Calculated properties

Within RPA@r2SCAN, KTl2TaSe4 in I-42m (remark: doubtful: it includes the strain energy of another functional's geometry) is found to have a formation energy of -0.86 eV/atom.

cubic VIr in Pm-3m was studied in DFT (LDA) (remark: doubtful), where its formation energy equals -0.18 eV/atom.